Compound; Space group; System; Theory; Remark; Result
Sc₂HfIr₂; P3̄m1, No. 164; -; PET-OMAD-S (machine-learned potential); -; "shear modulus (Hill average) 52.82 GPa; Young's modulus (Hill average) 140.8 GPa; elastic constant C11 218.2 GPa; elastic constant C12 109.8 GPa; elastic constant C13 109.1 GPa; elastic constant C33 180.2 GPa"
(100) CoSi surface; Pnma, No. 62; 5.3 Å thick film; HSE06; -; theoretical band gap 0.00 eV
Ta₇Se₁₂; C2/m, No. 12; two-dimensional (2D) nanosheet, 2L; rev-vdW-DF2; -; density of states within about 0.2 eV of the Fermi level 0.492 states/eV per atom
(110) BaCa₃Ge₂ surface; Pmc2₁, No. 26; 8.6 Å thick film; r²SCAN; -; surface energy 0.69 J/m²
Sc3NiAu2; P-3m1; -; HISS; -; density of states within about 0.4 eV of the Fermi level 0.495 states/eV per atom
MoRu4Al3; P4/mmm; neutral Al-on-Ru antisite, 32-atom cell, from the pure elements; HSE06; doubtful: it includes the strain energy of another functional's geometry; defect formation energy 1.14 eV
Pd₃Bi₂S₂; I2₁3, No. 199; neutral Bi monovacancy (V_Bi), 28-atom host supercell; LDA; -; density of states within about 0.4 eV of the Fermi level 0.311 states/eV per atom
Ti₂V₃Fe; R3̄m, No. 166; -; optB88-vdW; -; density of states within about 0.4 eV of the Fermi level 1.089 states/eV per atom
Ba₂OsInO₆; Fm3̄m, No. 225; -; HSEsol; not the ground state; "theoretical widest gap near the Fermi level 2.137 eV; theoretical gap between filled and empty levels 2.137 eV; largest spin moment on one atom 1.660 μB"
Ti4AgAu3Zn8; I4/mmm; -; SOGGA; doubtful: it includes the strain energy of another functional's geometry; energy of formation -0.19 eV per atom
BaMgPb; P4/nmm, No. 129; -; PET-OMAD-S (machine-learned potential); -; "shear modulus (Hill average) 15.89 GPa; Young's modulus (Hill average) 39.60 GPa; elastic constant C11 55.53 GPa; elastic constant C12 9.15 GPa; elastic constant C13 16.01 GPa; elastic constant C33 41.19 GPa"
Mo₄Pd₇Pt; C2, No. 5; -; EAM (force field); -; "transverse speed of sound in a polycrystal 1.461 km/s; elastic Debye temperature 197.0 K"
Zn₃Se₂Te; P3m1, No. 156; substitutional P impurity at the Se site (P_Se) (site 1 of 2), substituted fraction x = 1/8; PBEsol; -; substitution energy 1.48 eV
Ta₅Cu₄Ge₄; I4/m, No. 87; -; PET-OMat-S (machine-learned potential); -; lowest optical phonon at the zone centre (negative if imaginary) 79.93 cm⁻¹
IrPd₃Al₄; R3, No. 146; substitutional Pt impurity at the Ir site (Pt_Ir), substituted fraction x = 1/4; r2SCAN+SOC; doubtful: it includes the strain energy of another functional's geometry; substitution energy -0.56 eV
Ti₂VCN₂; I4/mmm, No. 139; -; PBEsol+DMFT; -; "largest lasting moment of a d shell in the paramagnet 0.314 μB; largest instantaneous moment of a d shell 1.791 μB"